First-principles data

ZrFeIrAl [F-43m] by HSE => theoretical VBM–CBM gap 1.6 eV